First-principles data

| crystal | symmetry | method | plasma frequency [eV] | rms Fermi velocity [×10⁵ m/s] | resistivity times mean free path [×10⁻¹⁶ Ω m²] |
|---|---|---|---|---|---|
| HfTiMoAl | F-43m | r²SCAN | 3.53 | 3.43 | 14.5 |